Simulation summary

Calculations on the reaction O-H* + Hf(OiPr)4 → O-Hf(OiPr)3* + iPrOH (Hf(OiPr)4 = tetraisopropoxohafnium) at a full inhibitor layer of aniline (bound by aniline + OH* → C6H6N* + H2O; 4.2 per nm²) on amorphous HfO2 with 6.7 OH per nm² (1.19 nm² cell, gas at 10 Pa) with transition-state theory on rev-vdW-DF2//r2SCAN+rVV10 (remark: not checked against measurements; a surface atom is drawn up, over an unknown barrier; an unconfirmed saddle; crowded by its periodic images; one patch of a glass that a learned potential made; with estimated vibrations) yield a log10 of the rate constant of the reaction from the adsorbed state in s⁻¹ (250 °C) of -3.8.